Calculations on interstitial H in amorphous In-Ga-Sn oxide (In:Ga:Sn = 4:1:1) (charge +1, as a hydroxyl whose O is bonded to Ga at 2.03 Å, In at 2.11 Å, In at 2.19 Å, with the next O 1.66 Å from H) with r2SCAN (remark: a learned potential made the glass; this method's wavenumbers just missed their lab check) yield a harmonic O-H stretch wavenumber of 3094 cm-1, a O-H bond length of 0.994 Å and a Bader charge of H of 0.63 e.